{"formula": "Cu3AlGa2S6", "sg": "C2/m", "xc": "LDA+U", "remark": "doubtful", "m_e* [m_0]": 0.34}